Calculated properties

| compound | system | functional | remark | result |
|---|---|---|---|---|
| carbon on the oxygen site with added hydrogen near the interface of a-HfO2 on a-InGa3Zn2O8 | z = 1.9 Å into amorphous InGa3Zn2O8, with z = 0 at interface 1 | HISS | one site in one model; a metastable level in HSE06; the passivant doesn't stay bonded at the defect; includes a wider rearrangement of the stack; a lower state of another sort isn't counted; its depth differs with its charge; the same calculation in HSE06 missed its lab check | transition level above valence band of amorphous InGa3Zn2O8 (+4/+3) 2.50 eV |
| oxygen-vacancy–nitrogen complex near the interface of an amorphous Al2O3 film on amorphous InGa3Zn2O8 | z = 0.8 Å into amorphous InGa3Zn2O8, with z = 0 at interface 2 | HISS | one site in one model; the passivant doesn't stay bonded at the defect; includes a wider rearrangement of the stack; an unsure charge correction; the same calculation in HSE06 missed its lab check | transition level above valence band of amorphous InGa3Zn2O8 (+5/+4) 2.29 eV; transition level above valence band of amorphous InGa3Zn2O8 (+4/+1) 2.56 eV |